DFT results

formula	space group	case	functional	remark	result	experiment
PdN6H12O4	#12	-	rev-vdW-DF2	-	density of states within about 0.4 eV of the Fermi level 0.249 states/eV per atom	-
CrTiNbN3	P3m1	-2% biaxial strain in the (0001) plane	PET-OMat-S (machine-learned potential)	-	energy relative to the unstrained cell 9.745 meV/atom; mean in-plane stress, positive in tension -7.876 GPa	-
Co5Ru3Si2Ge2	#25	-	DFT-PBE	-	volume 12.3 Å³ per atom	-
MgHgTe2	#156	-	MACE-MPA-0 (machine-learned potential)	-	lowest optical phonon at the zone centre (negative if imaginary) 33.53 cm⁻¹	-
NaPb	P4/mmm	-	DFT-PBE	-	density of states within about 0.2 eV of the Fermi level 0.458 states/eV per atom; mean Fermi velocity 10.47 10⁵ m/s	-
Fe2CoPd	#65	(010) plane strained biaxially by +2%, remaining dimensions unchanged	PET-OMat-S (machine-learned potential)	-	energy relative to the unstrained cell 10.37 meV/atom; mean in-plane stress, positive in tension 6.239 GPa	-
Li2InSn	#225	-	DFT (LDA)	doubtful	mean Fermi velocity 11.14 10⁵ m/s	-
Y2GeSiO7	Cm	on the lattice of La2GeSiO7	MACE-MPA-0+D3(BJ) (machine-learned potential)	-	shear modulus (Hill average) 48.05 GPa; Young's modulus (Hill average) 121.2 GPa	-
simple cubic Ge	Pm-3m	-	PET-MAD-S 1.6 (machine-learned potential)	-	bulk modulus 71 GPa	Ge (Fd-3m): bulk modulus 75.8 GPa
Sr2Co2O5	#123	NM calculation	DFT-PBEsol	-	density of states within about 0.2 eV of the Fermi level 1.660 states/eV per atom; energy relative to the ferromagnetic start 507.7 meV per Co atom	-
ZnHg5S6	#6	constrained to the CdHg5S6 lattice	HSE03	-	theoretical band gap 0.41 eV	-
Pb3Cr2O7	#36	-	PBE+U	-	largest spin moment on one atom 2.910 μB	-
orthorhombic Ca2Ge	-	(001) biaxial strain, ε = -1%	DFT-r2SCAN	-	energy relative to the unstrained cell 1.440 meV/atom; mean in-plane stress, positive in tension -0.729 GPa	-
PbSiO4	#65	-	PET-OMat-S (machine-learned potential)	-	volume 11.2 Å³ per atom	-
Ba3Ca	#221	-	DFT-PBE	-	energy relative to the P63/mmc structure 11.30 meV/atom	-
TaNb3C2N2	#8	+1% [010] uniaxial strain	PET-OMat-S (machine-learned potential)	-	volume 13.1 Å³ per atom	-